Computed values

rhombohedral In-Ga-Bi compound In3Ga2Bi5 (#160), at the lattice parameters of In3Ga2Sb5 by PBEsol => near-Fermi-level density of states (DOS, window half-width ≈ 0.2 eV) 0.091 states/eV per atom
rhombohedral hafnium cobalt nickel silicide HfCoNiSi3 (#160), external pressure of 6 GPa by r2SCAN+rVV10 => near-Fermi-level density of states (DOS, window half-width ≈ 0.2 eV) 0.311 states/eV per atom
ZrTi2CuO (I4/mcm) by HSE06 => near-Fermi-level density of states (DOS, window half-width ≈ 0.2 eV) 0.589 states/eV per atom
BaCuZnSn (R3m), on the lattice of BaCuZnAl by TM => near-Fermi-level density of states (DOS, window half-width ≈ 0.2 eV) 0.596 states/eV per atom, ⟨vF⟩ 4.343 10⁵ m/s
tetragonal zirconium vanadium nickel germanide ZrVNi2Ge4 (#99), at the lattice parameters of ZrTiNi2Ge4 by PBEsol => near-Fermi-level density of states (DOS, window half-width ≈ 0.2 eV) 0.748 states/eV per atom, spin polarization ratio near the Fermi energy -9.06 %, maximum spin magnetic moment on a single atom 0.461 μ_B
orthorhombic BaTiMnP2O (#47) by BEEF-vdW => near-Fermi-level density of states (DOS, window half-width ≈ 0.2 eV) 0.524 states/eV per atom, spin polarization ratio near the Fermi energy 2.09 %, maximum spin magnetic moment on a single atom 3.196 μ_B
orthorhombic Fe-Pd-Cu-Pt compound Fe2Pd4CuPt (#65), external pressure of 4 GPa by PBEsol => near-Fermi-level density of states (DOS, window half-width ≈ 0.2 eV) 0.682 states/eV per atom, spin polarization ratio near the Fermi energy -35.00 %, maximum spin magnetic moment on a single atom 3.213 μ_B
A15 Cr3Si, under biaxial strain of -3.6% in the (110) plane by HSE06 => near-Fermi-level density of states (DOS, window half-width ≈ 0.2 eV) 0.478 states/eV per atom, strain energy per atom 54.83 meV per atom, mean in-plane stress σ∥ (positive = tensile) -23.28 GPa